DFT results

Within r2SCAN on r2SCAN+rVV10 geometries, intact adsorbed acetylacetone (enol) on bare, unpassivated (111) Cu2O (surface coverage 0.81 nm⁻²) (remark: another termination may be more stable; the surface is metastable, as it has a lower form; includes a rearrangement of the slab) is found to have a ΔE_vac (adsorbate-covered minus adsorbate-free surface) of -1.38 eV.